Relaxed structures from a DFT study of Ni at the coincidence interface of Rh(111) with N-terminated TiN(111)

They can include metastable forms and reference structures, such as a clean host or a free molecule. Learned potentials proposed many of the starting structures, and made any amorphous part.

A periodic cell (N52NiRh95Ti39, net moment 0.9 μB), relaxed in r2SCAN with the first 42 atoms held:
187
Lattice="10.7495 0 0 -5.3747 9.3093 0 -5.3747 3.1031 21.6533" pbc="T T T"
Ti 5.374 3.112 17.783
Ti -2.484 3.81 17.783
Ti 0.38 4.551 17.793
Ti 3.301 5.223 17.793
Ti -4.519 5.936 17.786
Ti -1.626 6.723 17.834
Ti 1.259 7.416 17.793
Ti -6.606 8.067 17.834
Ti -0.823 9.596 17.786
Ti -8.7 10.267 17.783
Ti -5.842 10.967 17.786
Ti -2.952 11.709 17.834
Ti -3.728 8.833 17.927
N 0.761 2.892 18.72
N 3.7 3.566 18.724
N -1.254 5.034 18.724
N 1.647 5.73 18.673
N -6.202 6.382 18.72
N -0.368 7.916 18.72
N 2.494 8.59 18.724
N -3.282 7.118 18.843
N -5.437 9.304 18.843
N -2.466 10.077 18.843
N -4.146 4.289 18.853
N 0.416 10.743 18.853
N -7.455 11.467 18.853
Rh -2.357 3.338 20.601
Rh 0.396 3.372 20.629
Rh 3.08 3.438 20.626
Rh -5.03 3.458 20.601
Rh -1.055 5.634 20.626
Rh -6.436 5.826 20.629
Rh -3.788 5.757 20.551
Rh -2.447 7.959 20.623
Rh 0.23 7.992 20.629
Rh -7.835 8.117 20.626
Rh -5.126 8.16 20.623
Rh -1.035 10.319 20.551
Rh -9.172 10.393 20.601
Rh -6.362 10.422 20.551
Rh -3.612 10.38 20.623
Rh 1.647 5.73 20.652
Rh 2.971 1.827 1.139
Rh 0.286 1.859 1.14
Rh 1.607 4.162 1.135
Rh -2.402 6.53 1.145
Rh 0.302 6.545 1.136
Rh 3.02 6.481 1.135
Rh 5.676 6.488 1.141
Rh -1.031 8.842 1.142
Rh 4.36 8.831 1.14
Rh 5.681 1.846 1.161
Rh 8.365 1.858 1.161
Rh 4.316 4.14 1.157
Rh -1.068 4.21 1.159
Rh 7.012 4.175 1.162
Rh -3.731 8.833 1.163
Rh 1.683 8.839 1.157
Rh -1.044 1.07 3.338
Rh 1.64 1.076 3.331
Rh 4.324 1.079 3.338
Rh 7.017 1.071 3.348
Rh -2.386 3.407 3.347
Rh 0.302 3.405 3.331
Rh 2.978 3.404 3.347
Rh 5.667 3.404 3.346
Rh -3.73 5.733 3.346
Rh 1.643 5.731 3.334
Rh 4.326 5.733 3.33
Rh -5.074 8.056 3.331
Rh -2.388 8.062 3.339
Rh 0.299 8.054 3.331
Rh 2.989 8.051 3.344
Rh -1.039 5.736 3.352
Rh -1.051 2.62 5.53
Rh 1.638 2.622 5.537
Rh 4.327 2.627 5.548
Rh 7.013 2.628 5.542
Rh 0.297 4.947 5.533
Rh 2.991 4.95 5.531
Rh -2.394 4.95 5.547
Rh 5.679 4.954 5.529
Rh -3.733 7.282 5.544
Rh -1.048 7.287 5.538
Rh 1.64 7.286 5.527
Rh 4.332 7.279 5.535
Rh -5.079 9.607 5.54
Rh -2.393 9.612 5.541
Rh 0.292 9.618 5.532
Rh 2.982 9.614 5.542
Rh 0.307 1.828 7.731
Rh 8.347 1.812 7.739
Rh 2.977 1.879 7.743
Rh 5.626 1.878 7.742
Rh -1.024 4.147 7.718
Rh 1.658 4.177 7.724
Rh 4.328 4.211 7.738
Rh 7.041 4.192 7.745
Rh -2.379 6.496 7.735
Rh 0.293 6.497 7.712
Rh 2.974 6.509 7.714
Rh 5.683 6.528 7.733
Rh -3.736 8.834 7.708
Rh -1.081 8.837 7.733
Rh 1.595 8.829 7.717
Rh 4.309 8.826 7.729
Rh -2.343 3.301 9.903
Rh 0.392 3.343 9.891
Ni 3.081 3.489 9.933
Rh 5.705 3.502 9.908
Rh -1.023 5.63 9.893
Rh 1.652 5.716 9.868
Rh 4.337 5.838 9.895
Rh -2.44 8.004 9.922
Rh 0.203 8.023 9.896
Rh -5.11 8.13 9.92
Rh 2.884 8.09 9.892
Rh -3.688 10.379 9.908
Rh 1.498 10.395 9.913
Rh -3.68 5.7 9.976
Rh -6.484 10.354 9.966
Rh -1.092 10.469 9.957
N -2.015 2.155 11.679
N 3.657 3.544 11.741
N -4.169 4.342 11.675
N -3.308 7.174 11.67
N -5.373 9.303 11.673
N -2.495 10.031 11.655
N 0.395 10.694 11.689
N 0.805 2.864 11.789
N -1.25 5.078 11.802
N 1.65 5.734 11.844
N 4.547 6.427 11.798
N -0.403 7.897 11.799
N 2.535 8.57 11.802
Ti 7.028 2.628 12.603
Ti 4.119 1.873 12.719
Ti -0.844 3.392 12.686
Ti 2.042 4.041 12.705
Ti 4.911 4.726 12.663
Ti -2.933 5.527 12.736
Ti -0.005 6.238 12.728
Ti 2.914 6.91 12.731
Ti -4.97 7.65 12.737
Ti -2.077 8.353 12.735
Ti 0.873 9.065 12.688
Ti -6.986 9.802 12.738
Ti -4.127 10.502 12.735
N 5.375 3.103 14.012
N -2.492 3.817 14.021
N 2.064 10.275 14.025
N 2.474 2.38 14.059
N 0.406 4.535 14.081
N 3.307 5.245 14.078
N -4.548 5.977 14.053
N -1.667 6.695 14.067
N 1.237 7.405 14.087
N -6.606 8.12 14.069
N -3.724 8.834 14.06
N -0.842 9.554 14.052
N -5.787 10.974 14.055
Ti 3.721 3.555 15.249
Ti -4.145 4.284 15.229
Ti 0.422 10.748 15.23
Ti -7.459 11.473 15.233
Ti 0.802 2.849 15.259
Ti -1.272 5.024 15.257
Ti 1.649 5.726 15.258
Ti -6.179 6.435 15.26
Ti -3.307 7.181 15.289
Ti -0.422 7.906 15.26
Ti 2.497 8.612 15.259
Ti -5.367 9.298 15.289
Ti -2.501 10.024 15.287
N 2.06 4.055 16.432
N -0.008 6.212 16.433
N 2.894 6.924 16.433
N -3.728 2.628 16.458
N -0.845 3.34 16.452
N 4.964 4.766 16.451
N -2.906 5.484 16.464
N -4.959 7.644 16.499
N -2.08 8.361 16.498
N 0.824 9.085 16.452
N -7.039 9.797 16.465
N -4.14 10.496 16.498
N -1.237 11.22 16.463

A periodic cell (N52NiRh95Ti39), relaxed in r2SCAN with the first 42 atoms held:
187
Lattice="10.7495 0 0 -5.3747 9.3093 0 -5.3747 3.1031 21.6533" pbc="T T T"
Ti 5.374 3.112 17.783
Ti -2.484 3.81 17.783
Ti 0.38 4.551 17.793
Ti 3.301 5.223 17.793
Ti -4.519 5.936 17.786
Ti -1.626 6.723 17.834
Ti 1.259 7.416 17.793
Ti -6.606 8.067 17.834
Ti -0.823 9.596 17.786
Ti -8.7 10.267 17.783
Ti -5.842 10.967 17.786
Ti -2.952 11.709 17.834
Ti -3.728 8.833 17.927
N 0.761 2.892 18.72
N 3.7 3.566 18.724
N -1.254 5.034 18.724
N 1.647 5.73 18.673
N -6.202 6.382 18.72
N -0.368 7.916 18.72
N 2.494 8.59 18.724
N -3.282 7.118 18.843
N -5.437 9.304 18.843
N -2.466 10.077 18.843
N -4.146 4.289 18.853
N 0.416 10.743 18.853
N -7.455 11.467 18.853
Rh -2.357 3.338 20.601
Rh 0.396 3.372 20.629
Rh 3.08 3.438 20.626
Rh -5.03 3.458 20.601
Rh -1.055 5.634 20.626
Rh -6.436 5.826 20.629
Rh -3.788 5.757 20.551
Rh -2.447 7.959 20.623
Rh 0.23 7.992 20.629
Rh -7.835 8.117 20.626
Rh -5.126 8.16 20.623
Rh -1.035 10.319 20.551
Rh -9.172 10.393 20.601
Rh -6.362 10.422 20.551
Rh -3.612 10.38 20.623
Rh 1.647 5.73 20.652
Rh 2.973 1.826 1.142
Rh 0.288 1.858 1.142
Rh 1.609 4.162 1.135
Rh -2.399 6.532 1.142
Rh 0.306 6.546 1.134
Rh 3.022 6.481 1.135
Rh 5.678 6.49 1.142
Rh -1.029 8.842 1.142
Rh 4.363 8.831 1.142
Rh 5.683 1.846 1.161
Rh 8.367 1.857 1.162
Rh 4.319 4.141 1.157
Rh -1.066 4.209 1.157
Rh 7.014 4.175 1.161
Rh -3.73 8.834 1.168
Rh 1.685 8.839 1.157
Rh -1.04 1.07 3.339
Rh 1.644 1.077 3.341
Rh 4.328 1.077 3.339
Rh 7.021 1.07 3.347
Rh -2.381 3.408 3.347
Rh 0.305 3.407 3.332
Rh 2.982 3.405 3.345
Rh 5.671 3.406 3.347
Rh -3.725 5.735 3.339
Rh -1.036 5.737 3.345
Rh 1.646 5.731 3.338
Rh 4.329 5.732 3.331
Rh -5.073 8.055 3.341
Rh -2.383 8.059 3.34
Rh 0.303 8.053 3.331
Rh 2.992 8.05 3.345
Rh -1.047 2.622 5.53
Rh 1.64 2.626 5.538
Rh 4.335 2.626 5.544
Rh 7.02 2.627 5.539
Rh -2.388 4.952 5.544
Rh 0.3 4.953 5.533
Rh 2.991 4.954 5.534
Rh 5.683 4.953 5.53
Rh -3.728 7.282 5.546
Rh -1.041 7.287 5.537
Rh 1.645 7.285 5.533
Rh 4.336 7.279 5.538
Rh -5.074 9.608 5.546
Rh -2.387 9.611 5.546
Rh 0.299 9.616 5.531
Rh 2.988 9.613 5.544
Rh 0.315 1.829 7.733
Rh 8.358 1.811 7.739
Rh 2.985 1.874 7.732
Rh 5.642 1.878 7.739
Rh -3.691 4.197 7.738
Rh -1.015 4.15 7.72
Rh 1.649 4.197 7.731
Rh 4.343 4.221 7.719
Rh -2.365 6.499 7.733
Rh 0.312 6.496 7.731
Rh 2.972 6.503 7.731
Rh 5.69 6.531 7.733
Rh -3.729 8.833 7.716
Rh -1.07 8.834 7.732
Rh 1.605 8.825 7.72
Rh 4.315 8.82 7.732
Rh -2.327 3.298 9.905
Rh 0.378 3.353 9.892
Rh 3.054 3.482 9.892
Rh 5.737 3.509 9.903
Rh -1.006 5.635 9.892
Ni 1.646 5.73 9.93
Rh 4.338 5.823 9.893
Rh -2.426 8 9.923
Rh 0.218 8.016 9.893
Rh -5.108 8.123 9.923
Rh 2.886 8.075 9.893
Rh -3.661 10.383 9.924
Rh 1.522 10.388 9.907
Rh -3.665 5.706 9.968
Rh -6.472 10.343 9.965
Rh -1.055 10.452 9.964
N -2.022 2.158 11.684
N -4.175 4.341 11.683
N -3.311 7.173 11.669
N -5.376 9.303 11.67
N -2.497 10.027 11.669
N 0.388 10.695 11.685
N 0.796 2.869 11.791
N 3.666 3.546 11.796
N -1.255 5.076 11.796
N 1.646 5.731 11.782
N 4.55 6.426 11.791
N -0.406 7.899 11.791
N 2.529 8.573 11.797
Ti 7.022 2.628 12.599
Ti 4.115 1.865 12.733
Ti -0.849 3.394 12.689
Ti 2.032 4.056 12.704
Ti 4.918 4.739 12.688
Ti -2.935 5.525 12.736
Ti 0.003 6.234 12.706
Ti 2.902 6.904 12.706
Ti -4.974 7.648 12.737
Ti -2.079 8.348 12.737
Ti 0.869 9.062 12.69
Ti -6.991 9.802 12.735
Ti -4.134 10.505 12.736
N 5.375 3.101 14.023
N -2.496 3.818 14.023
N 2.061 10.275 14.024
N 2.47 2.378 14.064
N 0.403 4.539 14.075
N 3.3 5.25 14.075
N -4.55 5.978 14.055
N -1.668 6.694 14.064
N 1.236 7.403 14.075
N -6.611 8.12 14.065
N -3.728 8.834 14.06
N -0.844 9.551 14.055
N -5.79 10.973 14.055
Ti -4.147 4.283 15.232
Ti 1.647 5.73 15.248
Ti 0.423 10.746 15.232
Ti -7.46 11.473 15.232
Ti 0.801 2.85 15.259
Ti 3.716 3.554 15.255
Ti -1.273 5.028 15.256
Ti -6.186 6.438 15.258
Ti -3.312 7.18 15.289
Ti -0.425 7.903 15.258
Ti 2.497 8.611 15.255
Ti -5.368 9.299 15.288
Ti -2.504 10.022 15.288
N 2.058 4.056 16.431
N -0.01 6.212 16.431
N 2.891 6.925 16.431
N -3.728 2.627 16.46
N -0.846 3.341 16.451
N 4.961 4.767 16.451
N -2.906 5.484 16.464
N -4.961 7.644 16.498
N -2.081 8.36 16.497
N 0.823 9.082 16.451
N -7.041 9.797 16.464
N -4.142 10.496 16.497
N -1.239 11.22 16.464

A periodic cell (N52NiRh95Ti39, net moment 2.2 μB), relaxed in r2SCAN with the first 42 atoms held:
187
Lattice="10.7495 0 0 -5.3747 9.3093 0 -5.3747 3.1031 21.6533" pbc="T T T"
Ti 5.374 3.112 17.783
Ti -2.484 3.81 17.783
Ti 0.38 4.551 17.793
Ti 3.301 5.223 17.793
Ti -4.519 5.936 17.786
Ti -1.626 6.723 17.834
Ti 1.259 7.416 17.793
Ti -6.606 8.067 17.834
Ti -0.823 9.596 17.786
Ti -8.7 10.267 17.783
Ti -5.842 10.967 17.786
Ti -2.952 11.709 17.834
Ti -3.728 8.833 17.927
N 0.761 2.892 18.72
N 3.7 3.566 18.724
N -1.254 5.034 18.724
N 1.647 5.73 18.673
N -6.202 6.382 18.72
N -0.368 7.916 18.72
N 2.494 8.59 18.724
N -3.282 7.118 18.843
N -5.437 9.304 18.843
N -2.466 10.077 18.843
N -4.146 4.289 18.853
N 0.416 10.743 18.853
N -7.455 11.467 18.853
Rh -2.357 3.338 20.601
Rh 0.396 3.372 20.629
Rh 3.08 3.438 20.626
Rh -5.03 3.458 20.601
Rh -1.055 5.634 20.626
Rh -6.436 5.826 20.629
Rh -3.788 5.757 20.551
Rh -2.447 7.959 20.623
Rh 0.23 7.992 20.629
Rh -7.835 8.117 20.626
Rh -5.126 8.16 20.623
Rh -1.035 10.319 20.551
Rh -9.172 10.393 20.601
Rh -6.362 10.422 20.551
Rh -3.612 10.38 20.623
Rh 1.647 5.73 20.652
Rh 2.973 1.826 1.138
Rh 0.289 1.856 1.144
Rh 1.608 4.161 1.134
Rh -2.401 6.531 1.138
Rh 0.305 6.546 1.132
Rh 3.021 6.481 1.134
Rh 5.676 6.488 1.139
Rh -1.029 8.842 1.142
Rh 4.361 8.829 1.138
Rh 5.682 1.846 1.16
Rh 8.364 1.855 1.165
Rh 4.318 4.14 1.156
Rh -1.067 4.211 1.16
Rh 7.012 4.174 1.16
Rh -3.73 8.833 1.16
Rh 1.684 8.838 1.156
Rh -1.042 1.068 3.337
Rh 1.644 1.073 3.332
Rh 4.325 1.074 3.339
Rh 7.015 1.068 3.35
Rh -2.384 3.406 3.345
Rh 0.304 3.404 3.328
Rh 2.98 3.402 3.343
Rh 5.669 3.404 3.346
Rh -3.725 5.736 3.338
Rh -1.04 5.738 3.342
Rh 1.643 5.731 3.332
Rh 4.328 5.733 3.329
Rh 2.99 8.05 3.344
Rh -5.071 8.056 3.331
Rh -2.384 8.06 3.333
Rh 0.298 8.054 3.331
Rh -1.049 2.619 5.528
Rh 1.638 2.618 5.532
Rh 4.332 2.62 5.541
Rh 7.016 2.623 5.537
Rh 0.292 4.949 5.522
Rh -2.39 4.953 5.539
Rh 2.991 4.951 5.524
Rh 5.683 4.953 5.527
Rh -3.724 7.285 5.543
Rh -1.045 7.293 5.546
Rh 1.639 7.288 5.525
Rh 4.337 7.281 5.534
Rh -5.072 9.607 5.539
Rh 0.287 9.61 5.544
Rh 2.984 9.614 5.54
Rh -2.38 9.603 5.554
Rh 0.314 1.824 7.727
Rh 8.35 1.808 7.734
Rh 2.987 1.862 7.724
Rh 5.636 1.869 7.734
Rh -1.022 4.149 7.71
Rh -3.696 4.197 7.734
Rh 1.649 4.184 7.708
Rh 4.344 4.218 7.713
Rh -2.367 6.506 7.728
Rh 0.291 6.504 7.704
Rh 2.978 6.513 7.709
Rh 5.694 6.534 7.732
Rh -3.715 8.833 7.71
Ni -1.072 8.835 7.732
Rh 1.589 8.829 7.712
Rh 4.316 8.825 7.728
Rh -2.342 3.3 9.895
Rh 0.372 3.344 9.891
Rh 3.058 3.47 9.888
Rh 5.729 3.502 9.898
Rh -1.026 5.641 9.886
Rh 1.642 5.732 9.866
Rh 4.343 5.828 9.892
Rh -2.434 8.005 9.908
Rh 0.192 8.029 9.862
Rh -5.109 8.125 9.921
Rh 2.886 8.088 9.889
Rh -3.667 10.376 9.916
Rh -1.071 10.432 9.921
Rh 1.505 10.386 9.903
Rh -3.677 5.709 9.97
Rh -6.478 10.35 9.96
N -2.018 2.156 11.679
N -4.172 4.341 11.681
N -3.308 7.178 11.661
N -5.375 9.303 11.669
N -2.499 10.027 11.665
N 0.397 10.696 11.688
N 0.799 2.87 11.794
N 3.663 3.543 11.797
N -1.254 5.08 11.797
N 1.647 5.731 11.845
N 4.548 6.426 11.797
N -0.405 7.9 11.785
N 2.533 8.572 11.799
Ti 7.026 2.63 12.595
Ti 4.12 1.86 12.716
Ti -0.848 3.396 12.684
Ti 2.034 4.045 12.725
Ti 4.92 4.736 12.685
Ti -2.935 5.526 12.733
Ti -0.009 6.244 12.719
Ti 2.912 6.911 12.725
Ti -4.971 7.649 12.737
Ti -2.081 8.35 12.734
Ti 0.869 9.061 12.683
Ti -6.989 9.804 12.734
Ti -4.132 10.503 12.736
N 5.376 3.101 14.022
N -2.494 3.818 14.021
N 2.063 10.274 14.025
N 2.471 2.377 14.066
N 0.402 4.536 14.084
N 3.304 5.249 14.084
N -4.548 5.977 14.055
N -1.668 6.696 14.064
N 1.235 7.406 14.084
N -6.609 8.12 14.068
N -3.727 8.833 14.059
N -0.843 9.552 14.052
N -5.79 10.973 14.056
Ti -4.144 4.284 15.231
Ti 0.424 10.748 15.23
Ti -7.459 11.473 15.232
Ti 0.799 2.848 15.262
Ti 3.719 3.553 15.256
Ti -1.271 5.026 15.256
Ti 1.647 5.73 15.258
Ti -6.182 6.435 15.261
Ti -3.309 7.18 15.288
Ti -0.424 7.906 15.261
Ti 2.497 8.613 15.258
Ti -5.368 9.297 15.289
Ti -2.502 10.024 15.286
N 2.059 4.055 16.433
N -0.01 6.213 16.434
N 2.892 6.925 16.433
N -3.728 2.628 16.459
N -0.846 3.341 16.452
N 4.963 4.766 16.452
N -2.906 5.484 16.465
N -4.96 7.645 16.499
N -2.081 8.36 16.498
N 0.824 9.084 16.451
N -7.04 9.797 16.465
N -4.141 10.495 16.498
N -1.238 11.22 16.464

A slab (N52NiRh96Ti39, net moment 4.4 μB), relaxed in r2SCAN with the first 42 atoms held:
188
Lattice="10.7495 0 0 -5.3747 9.3093 0 0 0 32.72" pbc="T T F"
Ti 4.55 0.288 12.48
Ti 7.422 0.958 12.477
Ti -0.469 1.658 12.48
Ti 2.421 2.4 12.529
Ti 5.373 3.112 12.477
Ti 8.263 3.81 12.477
Ti 0.378 4.551 12.488
Ti 3.299 5.223 12.488
Ti 6.228 5.936 12.48
Ti -1.627 6.724 12.529
Ti 1.257 7.416 12.488
Ti 4.141 8.067 12.529
Ti -3.73 8.833 12.622
N 0.759 2.892 13.415
N 3.698 3.566 13.418
N -1.256 5.034 13.418
N 1.645 5.73 13.367
N 4.545 6.382 13.415
N -0.37 7.916 13.415
N 2.493 8.59 13.418
N 2.907 0.768 13.537
N 5.789 1.435 13.547
N 8.667 2.158 13.547
N 6.601 4.289 13.547
N -3.284 7.118 13.537
N 5.31 9.304 13.537
Rh 4.339 1.011 15.246
Rh 9.76 1.114 15.246
Rh 6.96 5.757 15.246
Rh 1.761 1.071 15.317
Rh 6.95 1.084 15.296
Rh 8.39 3.339 15.296
Rh 0.394 3.373 15.324
Rh 3.078 3.438 15.32
Rh 5.717 3.459 15.296
Rh -1.057 5.635 15.32
Rh 1.645 5.73 15.347
Rh 4.311 5.826 15.324
Rh -2.448 7.959 15.317
Rh 0.228 7.992 15.324
Rh 2.913 8.118 15.32
Rh 5.621 8.16 15.317
Ni 6.19 5.979 5.521
N 6.592 4.337 6.446
N 4.594 6.435 6.447
N 2.88 0.704 6.507
N 5.78 1.437 6.495
N 8.666 2.158 6.494
N 0.816 2.864 6.5
N 3.715 3.578 6.519
N -1.26 5.024 6.518
N 1.661 5.737 6.492
N -3.347 7.147 6.457
N -0.431 7.88 6.495
N 2.483 8.586 6.496
N 5.368 9.307 6.53
Ti 9.075 0.493 7.288
Ti 1.238 1.209 7.3
Ti 4.125 1.885 7.29
Ti 7.014 2.635 7.259
Ti -0.834 3.341 7.282
Ti 2.045 4.06 7.28
Ti 0.009 6.219 7.277
Ti 2.909 6.921 7.258
Ti -2.079 8.347 7.278
Ti 0.824 9.068 7.27
Ti 4.904 4.718 7.376
Ti -2.853 5.481 7.377
Ti 5.77 7.713 7.397
N 4.529 0.237 8.788
N 7.434 0.961 8.774
N -0.423 1.674 8.802
N 2.463 2.378 8.801
N 5.366 3.112 8.779
N 8.255 3.831 8.782
N 0.412 4.535 8.789
N 3.31 5.258 8.783
N 6.198 5.974 8.831
N -1.672 6.689 8.793
N 1.233 7.399 8.776
N 4.135 8.109 8.792
N -3.734 8.824 8.808
Ti 5.788 1.433 9.932
Ti 8.665 2.168 9.937
Ti 0.805 2.868 9.937
Ti 1.653 5.73 9.914
Ti -0.41 7.887 9.93
Ti 2.497 8.612 9.934
Ti 10.742 0.009 9.986
Ti 2.873 0.706 9.973
Ti 3.707 3.546 9.952
Ti 6.6 4.293 9.958
Ti -1.26 5.026 9.953
Ti 4.55 6.434 9.959
Ti -3.318 7.165 9.994
N -0.841 3.339 11.146
N 2.055 4.056 11.124
N -0.006 6.213 11.121
N 2.887 6.926 11.123
N 0.817 9.079 11.138
N 9.078 0.485 11.159
N 1.233 1.188 11.187
N 4.131 1.909 11.159
N 7.019 2.624 11.161
N 4.956 4.77 11.152
N -2.9 5.485 11.168
N 5.784 7.649 11.192
N -2.081 8.359 11.185
Rh 0.305 0.336 17.485
Rh 3.02 0.28 17.485
Rh 5.675 0.287 17.487
Rh 8.349 0.323 17.488
Rh -1.029 2.632 17.488
Rh 1.682 2.632 17.504
Rh 4.361 2.63 17.488
Rh 7.02 2.627 17.511
Rh -2.397 4.929 17.487
Rh 0.308 4.948 17.508
Rh 2.992 4.963 17.508
Rh 5.666 4.963 17.487
Rh -1.056 7.248 17.504
Rh -3.76 7.266 17.485
Rh 1.637 7.281 17.508
Rh 4.311 7.312 17.504
Rh 0.303 1.847 19.678
Rh 2.991 1.847 19.688
Rh 5.676 1.851 19.679
Rh 8.365 1.852 19.679
Rh -1.044 4.179 19.683
Rh 1.646 4.175 19.694
Rh 4.335 4.178 19.683
Rh 7.02 4.18 19.679
Rh -2.39 6.507 19.688
Rh 0.298 6.509 19.694
Rh 2.993 6.509 19.694
Rh 5.68 6.51 19.678
Rh -3.729 8.833 19.681
Rh -1.046 8.835 19.678
Rh 1.646 8.836 19.684
Rh 4.336 8.837 19.688
Rh 1.647 1.077 21.892
Rh 4.337 1.074 21.889
Rh 7.024 1.078 21.892
Rh 9.71 1.08 21.889
Rh 0.302 3.407 21.887
Rh 2.992 3.402 21.891
Rh 5.679 3.401 21.892
Rh 8.363 3.405 21.892
Rh -1.042 5.731 21.89
Rh 1.647 5.731 21.891
Rh 4.333 5.728 21.887
Rh 7.019 5.73 21.888
Rh -2.384 8.058 21.891
Rh 0.307 8.058 21.888
Rh 2.991 8.06 21.891
Rh 5.677 8.058 21.891
Rh 0.303 0.302 24.069
Rh 2.99 0.299 24.069
Rh 5.678 0.3 24.069
Rh 8.367 0.302 24.07
Rh -1.041 2.63 24.069
Rh 1.645 2.628 24.068
Rh 4.332 2.625 24.069
Rh 7.02 2.628 24.07
Rh -2.388 4.958 24.069
Rh 0.3 4.957 24.073
Rh 2.989 4.954 24.073
Rh 5.675 4.955 24.068
Rh -3.731 7.283 24.069
Rh -1.041 7.284 24.068
Rh 1.648 7.284 24.073
Rh 4.334 7.282 24.068
Rh 0.305 1.853 26.222
Rh 2.994 1.852 26.222
Rh 5.681 1.853 26.223
Rh 8.366 1.853 26.224
Rh -1.039 4.179 26.224
Rh 1.649 4.179 26.222
Rh 4.337 4.179 26.223
Rh 7.024 4.179 26.223
Rh -2.383 6.506 26.222
Rh 0.305 6.508 26.222
Rh 2.994 6.507 26.222
Rh 5.68 6.507 26.222
Rh -3.726 8.834 26.222
Rh -1.038 8.835 26.222
Rh 1.649 8.836 26.224
Rh 4.336 8.836 26.222
